formula & space group & theory & heat of formation [eV per atom] \\
\hline
monoclinic EuO$_{6}$Sr$_{2}$Te & P2$_{1}$/c & r2SCAN & -2.54 \\
Ca6Ge2NF & Fm-3m & r2SCAN & -1.35 \\
trigonal NbTa$_{4}$Zr & P$\bar{3}$m1 & r2SCAN & 0.09 \\
orthorhombic Pt$_{2}$Sc$_{2}$Si$_{3}$ & Cmcm & r2SCAN & -1.02 \\
rhombohedral Co$_{3}$La$_{4}$ & R$\bar{3}$m & r2SCAN & 0.08 \\
hexagonal CuInLu & P$\bar{6}$2m & r2SCAN & -0.46 \\
orthorhombic PaCm$_{2}$O$_{6}$ & Immm & r2SCAN & -3.62 \\
triclinic C$_{20}$H$_{13}$Br$_{2}$P & P$\bar{1}$ & r2SCAN+rVV10 & 0.06 \\
trigonal CsHgI & P$\bar{3}$m1 & r2SCAN+rVV10 & -1.04 \\
rhombohedral In$_{2}$Ni$_{3}$Te$_{2}$ & R$\bar{3}$m & r2SCAN & -0.14 \\
HgTiVI6 & P312 & r2SCAN+U+rVV10 & -0.59 \\
orthorhombic CaHf$_{2}$O$_{8}$Te & Cmmm & r2SCAN & -2.82 \\
monoclinic Bi$_{2}$K$_{3}$Se$_{6}$Y & C2/m & r2SCAN+rVV10 & -1.30 \\
monoclinic Cu$_{5}$In$_{2}$S$_{7}$ & C2 & r2SCAN & -0.50 \\
Rb6CdF8 & Fm-3m & r2SCAN & -2.81 \\
C14H6CoKN2O8 & I41/a & r2SCAN+rVV10 & -0.59 \\
monoclinic Cl$_{6}$InRb$_{2}$Tl & P2$_{1}$/c & r2SCAN+rVV10 & -1.79 \\
Cs2KAm2Si4O14 & Cmmm & r2SCAN & -2.82 \\
rhombohedral AgAu$_{4}$BaIn$_{2}$ & R$\bar{3}$m & r2SCAN & -0.40 \\
tetragonal NiPdSn$_{4}$ & P4/mmm & r2SCAN & -0.23 \\
orthorhombic CdMgTlZr & Pmmm & r2SCAN & -0.18 \\
orthorhombic Fe$_{5}$GePt$_{6}$ & Immm & r2SCAN & -0.33 \\
RbCeCu$_{2}$P$_{2}$ & P$\bar{3}$m1 & r2SCAN & -0.81 \\
rhombohedral InO$_{8}$Rh$_{3}$Sr$_{2}$ & R3m & r2SCAN & -1.67 \\
monoclinic HfP$_{6}$Zr$_{5}$ & C2/m & r2SCAN & -1.49 \\
orthorhombic CaGa$_{3}$La & Cmcm & r2SCAN & -0.71 \\
monoclinic F$_{8}$HgNa$_{2}$Sr & P2/m & r2SCAN & -2.46 \\
monoclinic AlLaNi & C2/m & r2SCAN & -0.53 \\
Zr2TiPt4Sb4 & I-42m & r2SCAN & -0.97 \\
trigonal Mn$_{8}$Nb$_{3}$W & P3m1 & r2SCAN & -0.01 \\
tetragonal BaNd$_{2}$O$_{7}$Sc$_{2}$ & P4$_{2}$/mnm & r2SCAN & -3.66 \\
Y8NiTe4Se3 & R-3m & r2SCAN+rVV10 & -1.63 \\